According to GLLB-SC, B4 magnesium oxide (sheared by +2.25% between the [1$\bar{1}$00] and [11$\bar{2}$0] axes) has a calculated energy band gap of 6.93 eV. Experiment gives unstrained MgO (Fm-3m) a band gap of 7.8 eV (direct). At the DFT-PBEsol level, orthorhombic Bi$_{2}$La (space group Cmmm, No. 65) shows an electronic density of states near the Fermi level (within about 0.2 eV) of 0.529 states/eV per atom. At the DFT-PBEsol level, monoclinic GaInO$_{3}$ (space group C2/m, No. 12) (remark: doubtful) shows a hole effective mass m$_{h}$* harmonically averaged over directions of 0.619 mₑ. At the DFT (r2SCAN) level, monoclinic CrWO$_{6}$ (space group P2$_{1}$, No. 4) shows an average volume per atom of 13.0 Å³/atom.